DFT (r2SCAN) gives the Mn solute–vacancy exchange jump into a neighboring Nb site of cubic niobium [Im-3m] (2.86 Å jump with fractional vector 0.5, 0.5, 0.5) (remark: not checked against measurements) an energy barrier of 0.90 eV.
RPBE predicts that the Hf solute–vacancy exchange jump into a neighboring Ru site of hexagonal ruthenium [P63/mmc] (2.64 Å jump with fractional vector 0.33, 0.67, 0.5) (remark: not checked against measurements) has an energy barrier of 0.57 eV.
RPBE gives the jump of one solute Si atom into a neighboring Ag vacancy in Ag [Fm-3m] (2.9 Å jump with fractional vector 0, 0.5, 0.5) (remark: not checked against measurements) an energy barrier of 0.34 eV.
DFT (r2SCAN) predicts that the Ni solute–vacancy exchange jump into a neighboring W site of cubic tungsten [Im-3m] (2.74 Å jump with fractional vector 0.5, 0.5, 0.5) (remark: not checked against measurements; not relaxed in its magnetic state) has an energy barrier of 0.82 eV.
DFT (r2SCAN) gives the Hf solute–vacancy exchange jump into a neighboring Ir site of cubic iridium [Fm-3m] (2.72 Å jump with fractional vector 0, 0.5, 0.5) (remark: not checked against measurements) an energy barrier of 1.55 eV.